{"compound": "Cu4Zr3Pd", "space_group": "No. 229", "method": "PBE", "remark": "doubtful: it includes the strain energy of another functional's geometry", "mixing energy relative to CuZr and CuPd in the Pm-3m structure [meV/atom]": 2.007}